Simulation summary

Task: estimate the HSE06 result for GaSc3O6 (R3) (-0.5% biaxial strain in the (0001) plane).
Answer: calculated band-gap energy 6.18 eV

Task: estimate the HSE06@PBE result for In3GaO6 (R3).
Answer: calculated band-gap energy 2.90 eV

Q: What does LAK give for the tantalum molybdenum titanium carbide Ta2Mo2TiC5 (I4/mmm)?
A: The calculated band-gap energy is 0.00 eV.

When SrTiO3 (cubic perovskite, Pm-3m) at ambient pressure is measured, the band gap is 3.3 eV (indirect, approximate).
Task: estimate the GW (G0W0 from PBE) result for strontium titanium oxide (SrTiO3) (P4mm) (at 3 GPa).
Answer: calculated band-gap energy 3.36 eV